| crystal | symmetry | system | functional | remark | result |
|---|---|---|---|---|---|
| Fe2P-type Pt2Ge | P-62m, #189 | geometry optimized at the r²SCAN level | r²SCAN | - | specific Sharvin conductance, (0001) plane 0.464 ×10¹⁵ S/m²; specific Sharvin conductance, (10-10) plane 0.309 ×10¹⁵ S/m²; specific Sharvin conductance, (11-20) plane 0.319 ×10¹⁵ S/m²; specific Sharvin conductance, (10-11) plane 0.422 ×10¹⁵ S/m² |
| Cu4RbS3 | P4/mmm, #123 | geometry optimized at the r²SCAN level | LAK | - | specific Sharvin conductance, (001) plane 0.0905 ×10¹⁵ S/m²; specific Sharvin conductance, (100) plane 0.304 ×10¹⁵ S/m²; specific Sharvin conductance, (110) plane 0.286 ×10¹⁵ S/m²; specific Sharvin conductance, (101) plane 0.291 ×10¹⁵ S/m²; specific Sharvin conductance, (111) plane 0.280 ×10¹⁵ S/m² |
| TlPd2 | Pnma, #62 | r²SCAN geometry, b < a < c setting | HSE | - | specific Sharvin conductance, (001) plane 0.610 ×10¹⁵ S/m²; specific Sharvin conductance, (100) plane 0.347 ×10¹⁵ S/m²; specific Sharvin conductance, (010) plane 0.528 ×10¹⁵ S/m²; specific Sharvin conductance, (110) plane 0.480 ×10¹⁵ S/m²; specific Sharvin conductance, (101) plane 0.442 ×10¹⁵ S/m²; specific Sharvin conductance, (011) plane 0.591 ×10¹⁵ S/m² |
| InCuY | P-62m, #189 | geometry optimized at the r²SCAN level | HSE | - | specific Sharvin conductance, (0001) plane 0.578 ×10¹⁵ S/m²; specific Sharvin conductance, (10-10) plane 0.239 ×10¹⁵ S/m²; specific Sharvin conductance, (11-20) plane 0.239 ×10¹⁵ S/m²; specific Sharvin conductance, (10-11) plane 0.529 ×10¹⁵ S/m² |
| CrB-type YSi | Cmcm, #63 | after r2SCAN structural relaxation, unit cell with c < a < b | GGA-PBEsol | - | specific Sharvin conductance, (111) plane 0.527 ×10¹⁵ S/m² |
| Ir5Mg2B2As | P4/mbm, #127 | geometry optimized at the r²SCAN level | HSE | - | specific Sharvin conductance, (001) plane 0.652 ×10¹⁵ S/m²; specific Sharvin conductance, (100) plane 0.278 ×10¹⁵ S/m²; specific Sharvin conductance, (110) plane 0.275 ×10¹⁵ S/m²; specific Sharvin conductance, (101) plane 0.626 ×10¹⁵ S/m²; specific Sharvin conductance, (111) plane 0.604 ×10¹⁵ S/m² |
| PdSr2 | Pnma, #62 | r²SCAN geometry, b < a < c setting | LAK | - | specific Sharvin conductance, (001) plane 0.197 ×10¹⁵ S/m²; specific Sharvin conductance, (100) plane 0.175 ×10¹⁵ S/m²; specific Sharvin conductance, (010) plane 0.155 ×10¹⁵ S/m²; specific Sharvin conductance, (110) plane 0.165 ×10¹⁵ S/m²; specific Sharvin conductance, (101) plane 0.187 ×10¹⁵ S/m²; specific Sharvin conductance, (011) plane 0.168 ×10¹⁵ S/m² |
| Zr3Al4C6 | R-3m | r2SCAN structure | r²SCAN | - | specific Sharvin conductance, (0001) plane 0.0733 ×10¹⁵ S/m²; specific Sharvin conductance, (10-10) plane 0.243 ×10¹⁵ S/m²; specific Sharvin conductance, (11-20) plane 0.248 ×10¹⁵ S/m²; specific Sharvin conductance, (10-11) plane 0.243 ×10¹⁵ S/m² |
| Mg2Sr Laves phase | - | geometry optimized at the r²SCAN level | GGA-PBEsol | - | specific Sharvin conductance, (0001) plane 0.327 ×10¹⁵ S/m²; specific Sharvin conductance, (10-10) plane 0.383 ×10¹⁵ S/m²; specific Sharvin conductance, (11-20) plane 0.397 ×10¹⁵ S/m²; specific Sharvin conductance, (10-11) plane 0.387 ×10¹⁵ S/m² |
| GaAu2Mg | P6_3/mmc, #194 | geometry optimized at the r²SCAN level | HSE | - | specific Sharvin conductance, (0001) plane 0.362 ×10¹⁵ S/m²; specific Sharvin conductance, (10-10) plane 0.613 ×10¹⁵ S/m²; specific Sharvin conductance, (11-20) plane 0.584 ×10¹⁵ S/m²; specific Sharvin conductance, (10-11) plane 0.588 ×10¹⁵ S/m² |
| Zr5Sb3Se | P6_3/mcm, #193 | geometry optimized at the r²SCAN level | GGA-PBEsol | - | specific Sharvin conductance, (0001) plane 0.479 ×10¹⁵ S/m²; specific Sharvin conductance, (10-10) plane 0.324 ×10¹⁵ S/m²; specific Sharvin conductance, (11-20) plane 0.328 ×10¹⁵ S/m²; specific Sharvin conductance, (10-11) plane 0.431 ×10¹⁵ S/m² |
| SrIrIn2 | Cmcm | r2SCAN structure, axes a < c < b | LAK | - | specific Sharvin conductance, (111) plane 0.483 ×10¹⁵ S/m² |
| LiGe | I4_1/amd, #141 | geometry optimized at the r²SCAN level | r²SCAN + SOC | - | specific Sharvin conductance, (001) plane 0.362 ×10¹⁵ S/m²; specific Sharvin conductance, (100) plane 0.416 ×10¹⁵ S/m²; specific Sharvin conductance, (110) plane 0.430 ×10¹⁵ S/m²; specific Sharvin conductance, (101) plane 0.416 ×10¹⁵ S/m²; specific Sharvin conductance, (111) plane 0.430 ×10¹⁵ S/m² |
| Rh2Sb | Pnma | r2SCAN structure, axes b < a < c | GGA-PBEsol | - | specific Sharvin conductance, (111) plane 0.343 ×10¹⁵ S/m² |
| In7SrK2 | Cmcm, #63 | structure optimized with r2SCAN, axes chosen so that c > b > a | GGA-PBEsol | - | specific Sharvin conductance, (111) plane 0.214 ×10¹⁵ S/m² |
| CoSb2 | Pnnm, #58 | after r2SCAN structural relaxation, unit cell with c < a < b | LAK | - | specific Sharvin conductance, (001) plane 0.442 ×10¹⁵ S/m²; specific Sharvin conductance, (100) plane 0.183 ×10¹⁵ S/m²; specific Sharvin conductance, (010) plane 0.184 ×10¹⁵ S/m²; specific Sharvin conductance, (110) plane 0.187 ×10¹⁵ S/m²; specific Sharvin conductance, (101) plane 0.393 ×10¹⁵ S/m²; specific Sharvin conductance, (011) plane 0.396 ×10¹⁵ S/m² |
| Li7Ge2 | Cmmm, #65 | after r2SCAN structural relaxation, unit cell with c < a < b | r²SCAN | - | specific Sharvin conductance, (001) plane 0.221 ×10¹⁵ S/m²; specific Sharvin conductance, (100) plane 0.129 ×10¹⁵ S/m²; specific Sharvin conductance, (010) plane 0.0643 ×10¹⁵ S/m²; specific Sharvin conductance, (110) plane 0.112 ×10¹⁵ S/m²; specific Sharvin conductance, (101) plane 0.211 ×10¹⁵ S/m²; specific Sharvin conductance, (011) plane 0.214 ×10¹⁵ S/m² |
| Ni3Ti-type Pd3Ti | - | geometry optimized at the r²SCAN level | LAK | - | specific Sharvin conductance, (0001) plane 0.272 ×10¹⁵ S/m²; specific Sharvin conductance, (10-10) plane 0.194 ×10¹⁵ S/m²; specific Sharvin conductance, (11-20) plane 0.196 ×10¹⁵ S/m²; specific Sharvin conductance, (10-11) plane 0.210 ×10¹⁵ S/m² |
| AlY2 | Pnma, #62 | r²SCAN geometry, b < a < c setting | LAK | - | specific Sharvin conductance, (111) plane 0.287 ×10¹⁵ S/m² |
| Heusler Pd2LiGe | Fm-3m, #225 | geometry optimized at the r²SCAN level | r²SCAN | the lattice has imaginary phonons at 295 K in one or more functionals | specific Sharvin conductance, (001) plane 0.962 ×10¹⁵ S/m²; specific Sharvin conductance, (110) plane 0.949 ×10¹⁵ S/m²; specific Sharvin conductance, (111) plane 0.959 ×10¹⁵ S/m² |
| Al2Zn2Ca | I4/mmm, #139 | - | r²SCAN | not checked against measurements | specific Sharvin conductance, (001) plane 0.571 ×10¹⁵ S/m²; specific Sharvin conductance, (100) plane 0.633 ×10¹⁵ S/m²; specific Sharvin conductance, (110) plane 0.635 ×10¹⁵ S/m²; specific Sharvin conductance, (101) plane 0.657 ×10¹⁵ S/m²; specific Sharvin conductance, (111) plane 0.643 ×10¹⁵ S/m²; average Sharvin conductance per unit area over all plane orientations 0.638 ×10¹⁵ S/m² |
| Pt2CuIn | P4/mmm | - | r²SCAN + SOC | not checked against measurements | specific Sharvin conductance, (001) plane 0.550 ×10¹⁵ S/m²; specific Sharvin conductance, (100) plane 0.413 ×10¹⁵ S/m²; specific Sharvin conductance, (110) plane 0.418 ×10¹⁵ S/m²; specific Sharvin conductance, (101) plane 0.513 ×10¹⁵ S/m²; specific Sharvin conductance, (111) plane 0.487 ×10¹⁵ S/m²; average Sharvin conductance per unit area over all plane orientations 0.474 ×10¹⁵ S/m² |
| PtCaP | Pmc2_1, #26 | r2SCAN-optimized geometry with lattice parameters a < c < b | r²SCAN + SOC | its Fermi surface is small, so slight doping could change this greatly; it has a gap, or nearly one, in some functional, so may be no metal | specific Sharvin conductance, (111) plane 0.0308 ×10¹⁵ S/m² |
| YPtAl | Pnma | r2SCAN structure, axes b < a < c | HSE | - | specific Sharvin conductance, (001) plane 0.297 ×10¹⁵ S/m²; specific Sharvin conductance, (100) plane 0.379 ×10¹⁵ S/m²; specific Sharvin conductance, (010) plane 0.399 ×10¹⁵ S/m²; specific Sharvin conductance, (110) plane 0.414 ×10¹⁵ S/m²; specific Sharvin conductance, (101) plane 0.378 ×10¹⁵ S/m²; specific Sharvin conductance, (011) plane 0.387 ×10¹⁵ S/m² |
| Pd5MgP | P4/mmm, #123 | - | LAK | not checked against measurements | specific Sharvin conductance, (001) plane 0.454 ×10¹⁵ S/m²; specific Sharvin conductance, (100) plane 0.347 ×10¹⁵ S/m²; specific Sharvin conductance, (110) plane 0.371 ×10¹⁵ S/m²; specific Sharvin conductance, (101) plane 0.413 ×10¹⁵ S/m²; specific Sharvin conductance, (111) plane 0.410 ×10¹⁵ S/m²; average Sharvin conductance per unit area over all plane orientations 0.417 ×10¹⁵ S/m² |
| Sn5Rh6B2 | P-62m, #189 | geometry optimized at the r²SCAN level | r²SCAN + SOC | - | specific Sharvin conductance, (0001) plane 0.330 ×10¹⁵ S/m²; specific Sharvin conductance, (10-10) plane 0.298 ×10¹⁵ S/m²; specific Sharvin conductance, (11-20) plane 0.305 ×10¹⁵ S/m²; specific Sharvin conductance, (10-11) plane 0.311 ×10¹⁵ S/m² |
| AlMgY | P-62m, #189 | geometry optimized at the r²SCAN level | LAK | - | specific Sharvin conductance, (0001) plane 0.145 ×10¹⁵ S/m²; specific Sharvin conductance, (10-10) plane 0.0748 ×10¹⁵ S/m²; specific Sharvin conductance, (11-20) plane 0.0718 ×10¹⁵ S/m²; specific Sharvin conductance, (10-11) plane 0.129 ×10¹⁵ S/m² |
| A15 AlMo3 | - | - | r²SCAN | not checked against measurements | specific Sharvin conductance, (001) plane 0.563 ×10¹⁵ S/m²; specific Sharvin conductance, (110) plane 0.494 ×10¹⁵ S/m²; specific Sharvin conductance, (111) plane 0.504 ×10¹⁵ S/m²; average Sharvin conductance per unit area over all plane orientations 0.521 ×10¹⁵ S/m² |
| Ga2Y | P6/mmm, #191 | geometry optimized at the r²SCAN level | GGA-PBEsol | the lattice has imaginary phonons at 295 K in one or more functionals | specific Sharvin conductance, (0001) plane 0.432 ×10¹⁵ S/m²; specific Sharvin conductance, (10-10) plane 0.522 ×10¹⁵ S/m²; specific Sharvin conductance, (11-20) plane 0.523 ×10¹⁵ S/m²; specific Sharvin conductance, (10-11) plane 0.509 ×10¹⁵ S/m² |
| Zr2Au | I4/mmm | r2SCAN structure | GGA-PBEsol | the lattice has imaginary phonons at 295 K in one or more functionals | specific Sharvin conductance, (001) plane 0.425 ×10¹⁵ S/m²; specific Sharvin conductance, (100) plane 0.416 ×10¹⁵ S/m²; specific Sharvin conductance, (110) plane 0.395 ×10¹⁵ S/m²; specific Sharvin conductance, (101) plane 0.414 ×10¹⁵ S/m²; specific Sharvin conductance, (111) plane 0.401 ×10¹⁵ S/m² |
| Sn5La3 | Cmcm, #63 | r²SCAN geometry, b < a < c setting | r²SCAN + SOC | - | specific Sharvin conductance, (111) plane 0.255 ×10¹⁵ S/m² |
| NaSi6 | Cmcm, #63 | structure optimized with r2SCAN, axes chosen so that c > b > a | LAK | - | specific Sharvin conductance, (111) plane 0.422 ×10¹⁵ S/m² |